At the r2SCAN+rVV10 level, AgSbS2 [Pnma] shows an Ag-projected ⟨ωph⟩ of 70 1/cm, a Sb-projected ⟨ωph⟩ of 106 1/cm and a S-projected ⟨ωph⟩ of 225 1/cm.

According to r2SCAN+rVV10, Ag1 C1 N1 O1 [P21/m, no. 11] has an Ag-projected ⟨ωph⟩ of 83 1/cm, a C-projected ⟨ωph⟩ of 870 1/cm, an O-projected ⟨ωph⟩ of 444 1/cm and a N-projected ⟨ωph⟩ of 592 1/cm.

According to r2SCAN, Co3 Ir2 [C2/m, no. 12] has a Co-projected ⟨ωph⟩ of 189 1/cm and an Ir-projected ⟨ωph⟩ of 126 1/cm.

At the r2SCAN+rVV10 level, CdS [R3m] shows a S-projected ⟨ωph⟩ of 250 1/cm.

At the r2SCAN level, Cs1 O8 Pt1 S2 [P-1, no. 2] shows a Cs-projected ⟨ωph⟩ of 59 1/cm, a Pt-projected ⟨ωph⟩ of 147 1/cm, a S-projected ⟨ωph⟩ of 643 1/cm and an O-projected ⟨ωph⟩ of 510 1/cm.

At the r2SCAN level, Co3 Ru1 [P-6m2, no. 187] shows a Co-projected ⟨ωph⟩ of 184 1/cm and a Ru-projected ⟨ωph⟩ of 189 1/cm.